Simulation summary

Task: estimate the DFT-PBEsol result for MgFe in P6/mmm.
Answer: bulk modulus K 67 GPa

Q: What does DFT-r2SCAN give for HfLa3Mg3O12Ta in Ia-3, #206?
A: The bulk modulus K is 141 GPa.

Q: What does r²SCAN+rVV10 give for KTi3Sb4Te in P6/mmm?
A: The bulk modulus K is 34 GPa.

Task: estimate the DFT-r2SCAN result for Al3As3Be2Te2 in Imm2, #44.
Answer: bulk modulus K 68 GPa

Task: estimate the DFT-r2SCAN result for GaRh3Se6 in I41/amd.
Answer: bulk modulus K 74 GPa

Task: estimate the DFT-r2SCAN result for Hf2N3Ra in P-3m1, #164.
Answer: bulk modulus K 160 GPa

Task: estimate the r²SCAN+rVV10 result for Nd2PRbTe2 in P-3m1, #164.
Answer: bulk modulus K 42 GPa

Q: What does r²SCAN+D4 give for Cu2HO3SSeY2 in R3m, #160?
A: The bulk modulus K is 83 GPa.

Task: estimate the r²SCAN+rVV10 result for GaNaSe2 in Pna21, #33.
Answer: bulk modulus K 25 GPa

Task: estimate the r²SCAN+rVV10 result for DyKSe2 in R-3m, #166.
Answer: bulk modulus K 43 GPa

Task: estimate the DFT-PBEsol result for Ir3Pt7Rb2Si5 in C2, #5.
Answer: bulk modulus K 141 GPa

Q: What does r²SCAN+U give for K3Mn2O8Si2 in P-4, #81?
A: The bulk modulus K is 52 GPa.